DFT results

crystal, theory, length of the breaking Hf-N bond in the transition state [Å], "magnitude of the imaginary vibrational wavenumber at the saddle point, slab kept rigid [cm^-1]", net charge on the adsorbate at the saddle point (Bader partitioning) [e], ZPE(TS) − ZPE(reactant state) [eV]
reaction Hf(NH2)CpCl2* → HfCpCl2* + NH2* on Hf/N-terminated HfN(100), rev-vdW-DF2, 3.06, 193, -1.06, -0.04